Computed values

Crystal  Space group  Case  Theory  Maximum site-projected spin moment [μB]
ZrMoO4  I41/amd  -  HISS  1.477
Sn2VS2Se4  Cm  ultrathin sheet, 1L  HSE06+D3(BJ)  1.338